r2SCAN run on Bi3AsSe3 (R3m) finished: volume = 29.7 Å3/atom
r2SCAN run on intermetallic Co2TaAl (Fm-3m) finished: formation energy from the elements = -0.50 eV atom⁻¹
r2SCAN run on Fe3Al2Si4 (Cmcm), (131) surface, no spin finished: specific surface energy = 2.14 J/m^2
r2SCAN+rVV10 run on rubidium lithium cadmium telluride RbLiCdTe2 (I-4m2) finished: net magnetization = 0.00 μB/atom